According to PBE+D3(BJ), ordered GaTe₀.₅S₀.₅ (space group P-6m2) (remark: doubtful) has an elastic constant C44 of 12.24 GPa and a Poisson's ratio (Hill average) of 0.261.

At the PET-OMat-S (machine-learned potential) level, WMo₂CrN₄ (space group P-3m1) shows an elastic constant C44 of 201.3 GPa, a Poisson's ratio (Hill average) of 0.251, a longitudinal speed of sound in a polycrystal of 7.523 km/s, a transverse speed of sound in a polycrystal of 4.337 km/s and an elastic Debye temperature of 671.1 K.

According to PET-MAD-S 1.6 (machine-learned potential), Ge₂Si₃C₃Sn₂ (space group P3m1) has an elastic constant C44 of 54.23 GPa and a Poisson's ratio (Hill average) of 0.262.

At the MACE-MPA-0 (machine-learned potential) level, ordered Hf₀.₂Zr₀.₈N (space group R-3m) shows an elastic constant C44 of 151.0 GPa.